Relaxed structures from a DFT study of S on As's site at the Al core of the 90° Shockley partial in AlAs (F-43m)

They can include metastable forms and reference structures, such as a clean host or a free molecule. Learned potentials proposed many of the starting structures, and made any amorphous part.

The defect in the dipole's cell (Al288As287S, charge +1), relaxed in r2SCAN:
576
Lattice="19.6482 -19.728 0.0167 22.0094 19.728 -0.0284 0 0 16.0645" pbc="T T T"
Al 22.733 -16.023 0.011
As 15.679 -13.554 0.01
Al 18.006 -12.73 0.01
As 10.99 -10.261 0.022
As 17.977 -10.263 0.008
Al 20.303 -9.451 0.006
As 20.342 -6.986 0.006
As 27.229 -7.006 0.002
Al 22.663 -6.163 0.003
Al 29.539 -6.223 0.023
Al 8.611 -6.123 0.014
Al 15.709 -6.132 0.014
As 29.604 -3.753 0.019
As 36.275 -3.798 -0.007
As 8.518 -3.666 0.015
As 15.845 -3.651 0.008
As 22.795 -3.698 0
Al 3.813 -2.861 0.009
Al 18.221 -2.874 0.004
As 18.54 -0.426 0.009
Al 1.099 0.419 0.012
Al 7.936 0.409 0.036
Al 20.883 0.43 -0.003
As 35.473 2.834 0.009
As 21.193 2.877 -0.005
Al 23.528 3.717 -0.005
Al 37.799 3.711 -0.015
As 30.653 6.12 0.039
As 16.754 6.201 0.006
As 23.636 6.174 0
Al 19.053 7.004 -0.001
Al 25.967 6.992 0.006
Al 32.99 6.976 0.004
As 12.156 9.416 -0.01
As 19.067 9.454 0.007
As 26.001 9.455 0.001
Al 14.456 10.214 0.028
Al 21.368 10.284 -0.003
Al 28.328 10.283 0.012
As 21.323 12.743 -0.008
As 28.301 12.748 -0.006
Al 16.719 13.481 -0.002
Al 23.631 13.569 -0.011
As 23.511 16.028 -0.024
Al 18.882 16.829 -0.023
As 3.437 -0.415 0.07
Al 30.637 3.637 0.1
As 14.429 12.66 0.075
Al 31.92 -3.023 0.231
Al 13.97 0.6 0.255
As 32.474 -0.613 0.744
Al 11.65 0.591 1.384
As 34.776 -0.618 1.75
As 12.255 -3.558 1.856
As 28.848 -0.476 1.943
Al 24.372 0.431 1.935
As 10.979 2.922 1.913
As 16.976 -16.841 2.013
Al 19.29 -16.011 2.017
As 19.172 -13.553 2.016
As 26.066 -13.529 1.991
Al 14.479 -12.758 2.02
Al 21.486 -12.736 2.013
As 14.476 -10.274 2.014
As 21.452 -10.276 2.011
As 28.337 -10.282 1.997
Al 23.759 -9.451 2.011
Al 30.652 -9.531 2.01
Al 9.831 -9.394 2.034
Al 16.812 -9.445 2.017
As 30.643 -7.096 2.016
As 16.857 -6.968 2.022
As 23.79 -6.993 2.01
As 9.845 -6.896 2.022
Al 19.2 -6.164 2.016
Al 26.1 -6.189 2.007
Al 12.197 -6.061 1.951
As 5.031 -3.669 2.026
As 19.337 -3.699 2.021
As 26.197 -3.725 2.002
Al 35.148 -3.05 2.018
Al 21.679 -2.863 2.006
Al 28.503 -2.937 2.018
Al 14.684 -2.83 1.998
As 22.016 -0.411 1.988
Al 17.525 0.429 2.038
Al 39.318 0.434 1.968
As 4.229 2.871 1.999
As 17.751 2.873 2.006
As 24.696 2.879 1.992
Al 34.198 3.589 2.021
Al 20.073 3.703 2.008
Al 27.064 3.685 2.003
Al 6.492 3.752 1.965
Al 13.236 3.796 1.962
As 34.149 6.087 2.003
As 13.299 6.226 2.004
As 20.174 6.161 2.009
As 27.143 6.153 2.009
Al 8.713 7.006 1.956
Al 15.605 6.988 2.015
Al 22.487 7 2.008
As 15.613 9.43 2.032
As 22.521 9.461 2.007
As 29.518 9.454 2.021
Al 17.908 10.253 2.015
Al 24.839 10.291 2.008
As 17.867 12.706 2.016
As 24.81 12.756 2
Al 20.156 13.548 2.002
Al 27.131 13.595 2.004
As 20.036 16.007 1.987
Al 22.324 16.851 1.983
As 21.987 19.306 1.984
Al 32.932 -6.312 2.124
Al 7.355 -2.79 2.055
S 15.276 -0.41 2.088
Al 4.642 0.425 2.053
Al 29.489 6.967 2.05
As 7.027 -0.343 2.172
As 31.765 2.784 2.155
As 32.889 -3.875 2.267
Al 31.078 0.412 2.478
As 11.824 -0.408 3.674
Al 11.193 -2.78 3.941
As 38.113 -0.423 3.918
Al 27.701 0.416 3.898
Al 35.736 0.418 3.887
As 14.341 2.844 3.942
Al 9.871 3.778 3.947
As 20.442 -16.849 4.023
Al 22.744 -16.023 4.026
As 15.677 -13.562 4.022
As 22.629 -13.567 4.021
Al 18.005 -12.736 4.022
Al 24.928 -12.744 4.014
As 10.992 -10.27 4.035
As 17.979 -10.271 4.02
As 24.885 -10.292 4.016
Al 20.304 -9.456 4.019
Al 27.188 -9.5 4.009
Al 13.317 -9.4 4.014
As 27.185 -7.059 4.016
As 20.345 -6.994 4.019
As 13.336 -6.903 3.994
Al 29.501 -6.346 4.024
Al 22.663 -6.165 4.016
Al 15.69 -6.111 4.016
Al 8.684 -6.008 4.035
As 29.491 -3.925 4.009
As 36.282 -3.774 4.048
As 22.789 -3.704 4.013
As 15.801 -3.62 4.036
As 8.713 -3.489 4.037
Al 3.792 -2.871 4.024
Al 18.199 -2.858 4.025
Al 25.108 -2.88 4.006
As 3.444 -0.419 4.016
As 25.398 -0.423 3.976
Al 1.122 0.425 3.997
Al 14.089 0.394 4.046
Al 20.905 0.43 4.015
As 28.214 2.84 4.033
As 21.207 2.878 4.012
As 35.451 2.861 4.009
As 7.574 3.004 3.996
Al 16.633 3.696 4.018
Al 23.541 3.714 4.003
Al 37.795 3.703 3.986
As 16.723 6.148 4.021
As 9.86 6.222 3.956
As 23.649 6.177 4.011
Al 12.156 7.008 4.008
Al 19.028 6.974 4.017
Al 25.98 7.004 4.014
Al 32.992 6.965 4.018
As 12.151 9.444 4.017
As 19.054 9.429 4.019
As 26.024 9.476 4.012
Al 14.463 10.204 4.048
Al 21.356 10.27 4.015
Al 28.355 10.323 4.021
As 21.315 12.73 4.009
As 28.361 12.811 4.007
Al 16.72 13.496 4.033
Al 23.621 13.56 4.005
As 23.497 16.018 3.992
Al 18.879 16.851 3.985
As 18.538 -0.41 4.072
As 30.649 6.113 4.082
As 14.447 12.64 4.091
Al 30.623 3.63 4.151
Al 31.701 -3.047 4.27
Al 8.059 0.603 4.26
As 31.185 -0.627 4.804
Al 10.383 0.598 5.387
As 28.873 -0.622 5.78
As 34.803 -0.482 5.926
Al 39.299 0.423 5.936
As 10.986 2.93 5.933
As 16.957 -16.85 6.024
Al 19.279 -16.022 6.03
As 19.164 -13.561 6.032
As 26.064 -13.528 6.035
Al 14.513 -12.719 6.031
Al 21.479 -12.744 6.031
As 21.443 -10.283 6.03
As 28.339 -10.283 6.017
As 14.491 -10.246 6.019
Al 23.751 -9.461 6.022
Al 30.648 -9.511 6.044
Al 9.829 -9.403 6.043
Al 16.823 -9.429 6.023
As 16.862 -6.959 6.014
As 23.774 -7.006 6.027
As 9.84 -6.909 6.039
Al 19.203 -6.16 6.024
Al 26.085 -6.218 6.026
Al 12.187 -6.066 6.027
As 26.157 -3.765 6.024
As 5.009 -3.699 6.023
As 19.34 -3.7 6.024
As 12.248 -3.576 6.03
Al 28.466 -3.044 6.006
Al 21.68 -2.864 6.021
Al 35.123 -2.947 6.037
Al 7.321 -2.805 6.032
As 22.019 -0.415 6.018
Al 24.346 0.442 5.999
As 4.219 2.877 6.023
As 17.752 2.869 6.024
As 24.678 2.889 6.019
Al 13.274 3.706 5.978
Al 20.068 3.701 6.02
Al 27.033 3.707 6.018
Al 6.493 3.752 6.028
As 13.298 6.16 5.994
As 20.175 6.16 6.023
As 27.133 6.17 6.028
As 34.197 6.165 6.026
Al 8.717 7 5.978
Al 15.594 6.97 6.033
Al 22.488 6.993 6.019
As 22.52 9.454 6.021
As 29.51 9.466 6.036
Al 17.908 10.237 6.028
Al 24.837 10.28 6.019
As 17.876 12.687 6.028
As 24.801 12.742 6.011
Al 20.158 13.553 6.015
Al 27.121 13.574 6.01
As 20.036 16.017 5.997
Al 22.326 16.859 5.998
As 22.003 19.318 5.972
As 30.641 -7.072 6.054
Al 32.941 -6.304 6.111
Al 14.654 -2.796 6.078
As 6.759 -0.405 6.096
Al 4.48 0.416 6.059
Al 17.384 0.429 6.089
Al 34.275 3.7 6.051
Al 29.475 6.987 6.065
As 15.609 9.416 6.052
As 32.907 -3.863 6.198
As 15.007 -0.353 6.174
As 31.943 2.836 6.174
Al 32.592 0.455 6.489
As 10.224 -0.408 7.682
Al 10.832 -2.787 7.943
Al 27.937 0.421 7.914
Al 35.959 0.399 7.887
As 20.433 -16.85 8.04
Al 22.733 -16.022 8.043
As 15.679 -13.553 8.042
As 22.632 -13.56 8.039
Al 18.005 -12.727 8.041
Al 24.923 -12.703 8.03
As 17.974 -10.26 8.037
As 24.897 -10.253 8.032
Al 27.209 -9.461 8.025
Al 13.323 -9.428 8.033
Al 20.3 -9.448 8.038
As 13.366 -6.953 8.011
As 20.338 -6.983 8.038
As 27.229 -7.006 8.035
Al 22.659 -6.16 8.035
Al 15.714 -6.146 8.034
As 36.275 -3.798 8.025
As 15.85 -3.688 8.033
As 22.791 -3.694 8.033
Al 3.813 -2.861 8.041
Al 18.211 -2.868 8.037
Al 25.115 -2.865 8.025
As 18.584 -0.427 8.032
As 25.55 -0.417 7.95
As 38.262 -0.433 7.975
Al 1.101 0.42 8.043
Al 20.902 0.429 8.017
As 35.473 2.834 8.042
As 7.631 2.877 8.009
As 21.201 2.878 8.029
As 28.243 2.86 8.004
As 14.413 3.011 8.014
Al 23.53 3.718 8.027
Al 37.799 3.712 8.017
Al 9.885 3.763 7.95
Al 16.694 3.764 8.036
As 9.857 6.204 7.979
As 16.758 6.202 8.04
As 23.638 6.175 8.032
Al 12.165 6.969 8.006
Al 19.054 7.007 8.035
Al 25.968 6.992 8.038
Al 32.989 6.974 8.037
As 12.158 9.41 8.019
As 19.069 9.456 8.039
As 26.001 9.455 8.033
Al 21.369 10.286 8.029
Al 28.327 10.281 8.045
As 21.324 12.745 8.024
As 28.299 12.747 8.027
Al 16.719 13.481 8.03
Al 23.631 13.57 8.021
As 23.512 16.029 8.008
Al 18.882 16.83 8.009
As 10.989 -10.264 8.055
Al 29.539 -6.223 8.056
Al 8.609 -6.125 8.05
As 29.603 -3.754 8.052
As 8.516 -3.669 8.05
As 3.44 -0.414 8.1
Al 7.93 0.404 8.069
Al 30.635 3.636 8.132
As 30.652 6.118 8.071
Al 14.457 10.213 8.061
As 14.429 12.66 8.107
Al 31.919 -3.023 8.264
Al 13.974 0.62 8.286
As 32.473 -0.613 8.777
Al 11.65 0.604 9.393
As 34.775 -0.617 9.783
As 12.257 -3.577 9.892
As 16.976 -16.84 10.045
Al 19.29 -16.009 10.049
As 19.171 -13.55 10.048
As 26.067 -13.527 10.022
Al 21.485 -12.734 10.046
As 14.475 -10.276 10.047
As 21.45 -10.274 10.044
As 28.338 -10.282 10.028
Al 30.655 -9.536 10.041
Al 23.758 -9.449 10.043
As 30.644 -7.099 10.048
As 23.787 -6.99 10.042
Al 19.193 -6.159 10.049
Al 26.098 -6.188 10.039
Al 12.189 -6.062 9.986
As 26.194 -3.723 10.034
Al 21.671 -2.859 10.038
Al 28.501 -2.936 10.05
Al 14.695 -2.815 10.022
As 28.843 -0.475 9.976
As 22.022 -0.409 10.021
Al 24.373 0.43 9.969
Al 39.32 0.435 10
As 4.227 2.871 10.03
As 10.971 2.928 9.951
As 17.774 2.871 10.04
As 24.697 2.879 10.025
Al 20.076 3.711 10.041
Al 27.063 3.684 10.035
Al 6.49 3.754 9.994
Al 13.235 3.792 10
As 34.148 6.085 10.035
As 13.3 6.225 10.037
As 20.182 6.167 10.042
As 27.143 6.152 10.042
Al 8.715 7.006 9.987
Al 15.605 6.988 10.047
Al 22.491 7.004 10.041
As 22.523 9.464 10.04
Al 17.908 10.254 10.048
Al 24.84 10.293 10.04
As 17.867 12.707 10.049
As 24.81 12.757 10.033
Al 20.157 13.549 10.034
Al 27.131 13.595 10.036
As 20.037 16.008 10.019
Al 22.324 16.852 10.015
As 21.99 19.307 10.015
Al 14.478 -12.759 10.052
Al 9.828 -9.399 10.067
Al 16.811 -9.445 10.05
As 16.854 -6.973 10.055
As 9.84 -6.906 10.055
As 5.029 -3.669 10.058
As 19.33 -3.695 10.054
Al 35.148 -3.05 10.05
Al 7.354 -2.791 10.091
As 15.272 -0.421 10.101
Al 4.642 0.425 10.085
Al 17.545 0.414 10.067
Al 34.197 3.588 10.053
Al 29.488 6.965 10.083
As 15.613 9.431 10.065
As 29.515 9.45 10.053
Al 32.933 -6.313 10.156
As 7.024 -0.343 10.208
As 31.763 2.783 10.187
As 32.889 -3.875 10.299
Al 31.075 0.412 10.509
As 11.799 -0.392 11.709
As 38.114 -0.422 11.95
Al 27.697 0.416 11.934
Al 35.736 0.419 11.919
Al 24.928 -12.744 12.045
As 24.885 -10.292 12.047
Al 27.189 -9.5 12.04
Al 13.315 -9.401 12.046
As 27.185 -7.059 12.047
As 13.336 -6.91 12.025
Al 22.659 -6.163 12.049
As 29.49 -3.925 12.04
As 22.785 -3.701 12.045
Al 25.104 -2.879 12.039
Al 11.194 -2.762 11.957
As 3.446 -0.418 12.049
As 25.393 -0.422 12.014
Al 1.124 0.426 12.03
As 14.331 2.862 11.995
As 21.214 2.878 12.044
As 35.452 2.862 12.041
As 7.566 3.012 12.028
Al 16.626 3.693 12.034
Al 23.543 3.715 12.036
Al 37.795 3.704 12.019
Al 9.865 3.784 11.978
As 9.859 6.227 11.991
As 23.652 6.178 12.043
Al 12.158 7.005 12.042
Al 19.028 6.976 12.047
Al 25.981 7.005 12.046
As 26.024 9.476 12.044
Al 21.356 10.271 12.047
As 21.315 12.731 12.042
As 28.36 12.81 12.039
Al 23.621 13.56 12.037
As 23.497 16.018 12.025
Al 18.879 16.851 12.017
As 20.442 -16.848 12.055
Al 22.744 -16.023 12.058
As 15.677 -13.562 12.055
As 22.629 -13.566 12.053
Al 18.004 -12.733 12.056
As 10.991 -10.274 12.067
As 17.977 -10.267 12.057
Al 20.302 -9.453 12.052
As 20.341 -6.991 12.052
Al 29.501 -6.347 12.055
Al 15.693 -6.121 12.06
Al 8.682 -6.007 12.065
As 36.282 -3.774 12.08
As 15.801 -3.653 12.071
As 8.713 -3.491 12.069
Al 3.791 -2.87 12.056
Al 18.184 -2.851 12.056
As 18.579 -0.41 12.113
Al 14.086 0.397 12.077
Al 20.921 0.427 12.061
As 28.213 2.84 12.066
As 16.725 6.148 12.052
As 30.648 6.111 12.114
Al 32.991 6.963 12.051
As 12.152 9.442 12.051
As 19.055 9.431 12.051
Al 14.464 10.204 12.079
Al 28.354 10.322 12.053
As 14.447 12.64 12.123
Al 16.721 13.497 12.065
Al 30.622 3.629 12.183
Al 31.7 -3.048 12.302
Al 8.043 0.613 12.3
As 31.184 -0.627 12.835
Al 10.366 0.608 13.405
As 28.873 -0.623 13.812
As 28.339 -10.281 14.05
Al 28.467 -3.044 14.038
As 34.804 -0.482 13.958
Al 24.346 0.442 14.043
Al 39.299 0.423 13.968
As 10.982 2.936 13.965
As 17.751 2.87 14.047
Al 13.269 3.714 14.01
Al 20.068 3.701 14.045
As 13.296 6.165 14.039
Al 8.716 7.002 14.011
As 24.801 12.741 14.044
Al 20.158 13.553 14.047
Al 27.12 13.573 14.042
As 20.036 16.017 14.029
Al 22.326 16.859 14.031
As 22.003 19.318 14.004
As 16.957 -16.85 14.057
Al 19.279 -16.022 14.062
As 19.164 -13.561 14.065
As 26.063 -13.525 14.069
Al 14.514 -12.719 14.064
Al 21.48 -12.744 14.063
As 21.443 -10.284 14.061
As 14.491 -10.246 14.052
Al 23.751 -9.462 14.054
Al 30.648 -9.51 14.075
Al 9.829 -9.403 14.074
Al 16.823 -9.428 14.065
As 30.641 -7.071 14.085
As 16.862 -6.957 14.064
As 23.774 -7.006 14.057
As 9.84 -6.909 14.069
Al 32.942 -6.303 14.143
Al 19.203 -6.159 14.06
Al 26.085 -6.219 14.057
Al 12.185 -6.064 14.051
As 26.157 -3.765 14.055
As 5.007 -3.7 14.056
As 19.339 -3.699 14.054
As 12.244 -3.575 14.052
Al 21.679 -2.864 14.057
Al 35.124 -2.947 14.069
Al 7.318 -2.808 14.058
Al 14.649 -2.797 14.087
As 6.756 -0.409 14.136
As 22.02 -0.415 14.071
Al 4.479 0.415 14.096
Al 17.381 0.429 14.095
As 4.218 2.876 14.056
As 24.679 2.888 14.054
Al 27.033 3.707 14.052
Al 34.275 3.7 14.084
Al 6.489 3.755 14.06
As 20.175 6.16 14.054
As 27.133 6.17 14.061
As 34.197 6.165 14.058
Al 15.593 6.972 14.06
Al 22.488 6.993 14.05
Al 29.475 6.987 14.098
As 15.609 9.417 14.085
As 22.519 9.454 14.053
As 29.51 9.466 14.068
Al 17.908 10.237 14.06
Al 24.837 10.28 14.052
As 17.876 12.687 14.061
As 32.907 -3.862 14.229
As 15 -0.355 14.238
As 31.943 2.835 14.206
Al 32.592 0.455 14.521
As 10.241 -0.393 15.715
Al 27.941 0.421 15.948
Al 35.959 0.399 15.919
As 13.367 -6.947 16.039
Al 10.829 -2.776 15.954
As 25.556 -0.418 15.987
As 38.262 -0.434 16.006
As 7.63 2.88 16.042
As 28.244 2.861 16.038
Al 9.883 3.763 15.978
As 9.856 6.205 16.015
Al 12.16 6.977 16.042
As 20.433 -16.851 16.073
As 22.632 -13.561 16.071
Al 24.922 -12.704 16.064
As 24.898 -10.253 16.065
Al 27.209 -9.461 16.057
Al 13.325 -9.426 16.065
Al 25.119 -2.866 16.057
As 14.418 2.991 16.055
Al 16.694 3.766 16.05
